Calculated properties

Crystal; Space group; System; Functional; Remark; S at carrier concentration 1e+18 cm⁻³ and T = 300 K [μV/K]; S at carrier concentration 1e+19 cm⁻³ and T = 300 K [μV/K]; S at carrier concentration 1e+20 cm⁻³ and T = 300 K [μV/K]; S at carrier concentration 1e+21 cm⁻³ and T = 300 K [μV/K]
triclinic CdSnGeAsP; P1; electrons; r2SCAN+SOC; The undoped crystal's own electrons and holes change the coefficient by 10 μV/K or more up to 10²⁰ per cm³ at 300 K, up to 10²⁰ at 600 K and up to 10²⁰ at 900 K, and the second set's often at heavier doping and lower temperature too. Those values hang on the overlap, and on giving electrons and holes the same relaxation time. r2SCAN can close a real gap. HSE06 gives these bands a gap of 0.04 eV; -24; -30; -65; -28